Simulation summary

Task: estimate the DFT (PBEsol) result for the band of the O-H stretch of weakly hydrogen-bonded OH bonded to Si (the higher in wavenumber of 2 such; 2 modes per cell) at the reacting site before the step Ge-O-H* + HfCl4 → Ge-O-HfCl3* + HCl (earlier: GeCl4 binds at O-H and loses Cl as HCl, then H2O replaces the grafted group's Cl with OH, releasing HCl (three times)) on (101)-oriented alpha-cristobalite SiO2 with 4.9 Q3 Si-OH surface sites per nm² (1.6 nm² supercell) (remark: not checked against measurements).
Answer: infrared intensity per cell for polarization perpendicular to the surface 3.5 km/mol